According to r2SCAN+D3(BJ)-ATM, Hf3Ge2 [P4/mbm] has a near-Fermi-level density of states (DOS, window half-width ≈ 0.4 eV) of 0.604 states/eV per atom.
At the DFT-r2SCAN level, La2Cu4GeSb3 [P-4m2] shows a near-Fermi-level density of states (DOS, window half-width ≈ 0.4 eV) of 0.195 states/eV per atom.
At the DFT (LDA) level, Cr6AlP [Pm-3] shows a near-Fermi-level density of states (DOS, window half-width ≈ 0.4 eV) of 0.691 states/eV per atom.
According to HSE12, HfTe [P-6m2] has a near-Fermi-level density of states (DOS, window half-width ≈ 0.4 eV) of 0.106 states/eV per atom.
According to SCAN+rVV10, a neutral oxygen monovacancy (next to 1 Hf and 1 Mo) in Ba3Hf2MoO9 [P-3m1] (30-atom supercell) has a near-Fermi-level density of states (DOS, window half-width ≈ 0.4 eV) of 0.196 states/eV per atom, a spin polarization near the Fermi level of 64.40 %, a net spin magnetic moment per cell of 4.665 Bohr magnetons and a largest local magnetic moment (spin contribution) of 1.963 Bohr magnetons.
At the r2SCAN+D3(BJ) level, Pd4Zn2SnGe [P4/mmm] shows a near-Fermi-level density of states (DOS, window half-width ≈ 0.4 eV) of 0.362 states/eV per atom.
At the DFT-PBEsol level, Hf4ZrTiN2 [C2/m] shows a near-Fermi-level density of states (DOS, window half-width ≈ 0.4 eV) of 0.627 states/eV per atom and a mixing energy relative to Hf2TiN and Hf2ZrN in the Immm structure of 18.41 meV/atom.
According to DFT-r2SCAN, BaNiRuGe2 [I-4m2] has a near-Fermi-level density of states (DOS, window half-width ≈ 0.4 eV) of 0.349 states/eV per atom.
According to DFT-r2SCAN, AuCu5Sn6 [P-3m1] has a near-Fermi-level density of states (DOS, window half-width ≈ 0.4 eV) of 0.313 states/eV per atom.
According to N12, a neutral Zn vacancy in Sc4Cu2ZnAl [R-3m] (32-atom cell) has a near-Fermi-level density of states (DOS, window half-width ≈ 0.4 eV) of 0.938 states/eV per atom.
At the WC level, IrRhZnGa [F-43m] shows a near-Fermi-level density of states (DOS, window half-width ≈ 0.4 eV) of 0.275 states/eV per atom.
At the MGGAC level, a neutral aluminum antisite on the germanium site in Sr2Au4Al3Ge [P-4m2] (40-atom supercell) shows a near-Fermi-level density of states (DOS, window half-width ≈ 0.4 eV) of 0.392 states/eV per atom.
According to DFT-r2SCAN, chlorine at the tellurium position in CuSbTe [P213] (on 1 of 8 sublattice sites) has a near-Fermi-level density of states (DOS, window half-width ≈ 0.4 eV) of 0.494 states/eV per atom.
According to HISS, Cu substituting for Co (14-fold site) in Co6Al5Ge [Cmmm] (5.56% Cu) has a near-Fermi-level density of states (DOS, window half-width ≈ 0.4 eV) of 0.256 states/eV per atom, a spin polarization near the Fermi level of -14.80 %, a net spin magnetic moment per cell of 15.72 Bohr magnetons and a largest local magnetic moment (spin contribution) of 1.337 Bohr magnetons.
According to DFT-r2SCAN, a neutral Bi interstitial in ZrBi [P4/nmm] (32-atom cell) has a near-Fermi-level density of states (DOS, window half-width ≈ 0.4 eV) of 0.581 states/eV per atom.
According to DFT-r2SCAN, a neutral tin monovacancy in SnSi4C [Imm2] (30-atom supercell) has a near-Fermi-level density of states (DOS, window half-width ≈ 0.4 eV) of 0.183 states/eV per atom.
At the DFT (LDA) level, nickel at the cobalt position (next to 9 Co and 3 Ir) in IrCo2Ag [R-3m] (dopant: Ni, 6.25%) shows a near-Fermi-level density of states (DOS, window half-width ≈ 0.4 eV) of 1.017 states/eV per atom, a spin polarization near the Fermi level of -39.17 %, a net spin magnetic moment per cell of 24.38 Bohr magnetons and a largest local magnetic moment (spin contribution) of 1.679 Bohr magnetons.
According to DFT-r2SCAN, a neutral sulfur monovacancy (next to 2 Hf and 1 Mo) in SnHf2MoS8 [C2/m] (24-atom supercell) has a near-Fermi-level density of states (DOS, window half-width ≈ 0.4 eV) of 0.333 states/eV per atom.
At the HISS level, Sn2Si2CGe3 [Cmm2] shows a near-Fermi-level density of states (DOS, window half-width ≈ 0.4 eV) of 0.005 states/eV per atom.
According to rVV10, sulfur at the selenium position (site 5 of 5) in ZrPt3Se5Te3 [P3m1] (on 1 of 15 sublattice sites) has a near-Fermi-level density of states (DOS, window half-width ≈ 0.4 eV) of 0.392 states/eV per atom.
At the DFT-PBEsol level, TiFe3Al2 [P4/mmm] shows a near-Fermi-level density of states (DOS, window half-width ≈ 0.4 eV) of 1.052 states/eV per atom, a spin polarization near the Fermi level of -39.85 % and a largest local magnetic moment (spin contribution) of 0.972 Bohr magnetons.
At the DFT-HSE06 level, gold at the palladium position in La5PdCu2 [Fmmm] (on 1 of 4 sublattice sites) shows a near-Fermi-level density of states (DOS, window half-width ≈ 0.4 eV) of 0.979 states/eV per atom.
According to HSEsol, a neutral Ni-on-Cu antisite in Rh3Ni3Cu2Al8 [P4/mmm] (32-atom cell) has a near-Fermi-level density of states (DOS, window half-width ≈ 0.4 eV) of 0.288 states/eV per atom.
At the DFT-PBEsol level, a neutral interstitial hydrogen atom in CaNi5 [P6/mmm] (36-atom supercell) shows a near-Fermi-level density of states (DOS, window half-width ≈ 0.4 eV) of 1.377 states/eV per atom, a spin polarization near the Fermi level of -35.50 %, a net spin magnetic moment per cell of 11.86 Bohr magnetons and a largest local magnetic moment (spin contribution) of 0.480 Bohr magnetons.